{"compound": "Hf2ZrFe", "space_group": "#36", "method": "SG4", "remark": "doubtful: it includes the strain energy of another functional's geometry", "ΔH_mix relative to Zr3Fe (Cmcm) and Hf3Fe (Cmcm) [meV/atom]": 5.085}